Simulation summary

1. Ti₃Co₂Ir₃ intermetallic in P-62m, hexagonal, [0001] axis strained uniaxially by -1.2%: r2SCAN average transverse strain 0.288 %
2. Mo₂ZrN (molybdenum zirconium nitride) in Cmmm, orthorhombic: PBEsol atomic volume 14.4 Å^3/atom